Calculated properties

HSE06 run on V4B2SnGe in #187 finished: E_f = -0.39 eV per atom
HSE06 run on iron diantimonide in #140 finished: E_f = 0.13 eV per atom [expt.: FeSb2 (Pnnm): formation enthalpy -15.1 kJ/mol (298 K)]
r²SCAN run on Sn2C3Si3 in #160 finished: E_f = 1.14 eV per atom
PET-OMAD-S (machine-learned potential) run on NbRu2 in #187 finished: E_f = 0.06 eV per atom
HSE06 run on Hf2Ti3NbN6 in #187 (remark: doubtful: it includes the strain energy of another functional's geometry) finished: E_f = -1.61 eV per atom
HSE06 run on Ca2AgZn in #123 finished: E_f = -0.22 eV per atom
r2SCAN+D3(BJ)-ATM run on Al3GaS6 in #1 (remark: doubtful: it includes the strain energy of another functional's geometry) finished: E_f = -1.20 eV per atom
PET-MAD-S 1.6+D3(BJ) (machine-learned potential) run on Bi4Se4Br3Cl in #8 finished: E_f = -0.75 eV per atom
r2SCAN+rVV10 run on Cd4ZnSeTe4 in #160 finished: E_f = -0.54 eV per atom
LAK run on K2Li2SeS in Imma (remark: doubtful: it includes the strain energy of another functional's geometry) finished: E_f = -1.42 eV per atom
r²SCAN run on CaZnAl in C2/m finished: E_f = -0.34 eV per atom
PET-OMat-S (machine-learned potential) run on Ta2MoRh in #123 finished: E_f = -0.34 eV per atom
GGA-PBEsol run on Mg2BeP2 in #156 finished: E_f = -0.49 eV per atom
GGA-PBEsol run on CdB2C2 in Pnnm finished: E_f = 0.30 eV per atom
HSE06 run on IrSi2 in #64 finished: E_f = -0.61 eV per atom
LDA run on InSbTe3 in #36 finished: E_f = -0.19 eV per atom
LDA run on InGaN2 in #122 (remark: doubtful: it includes the strain energy of another functional's geometry) finished: E_f = -0.61 eV per atom
r²SCAN run on LaBiO2Te in #107 finished: E_f = -2.11 eV per atom
AM05 run on ScGa4AlP6 in #156 (remark: doubtful: it includes the strain energy of another functional's geometry) finished: E_f = -0.48 eV per atom
r²SCAN run on BaLaNi2Bi2 in #164 finished: E_f = -0.62 eV per atom
vdW-DF run on Cs3KAu2P2 in #6 finished: E_f = -0.63 eV per atom
vdW-DF-cx run on ScPt2Cu in I4/mmm finished: E_f = -0.88 eV per atom
LDA run on Sr3Li2Mg2P4 in #164 finished: E_f = -1.04 eV per atom
MACE-MPA-0 (machine-learned potential) run on Mg3Sn2Se5 in #166 finished: E_f = -0.88 eV per atom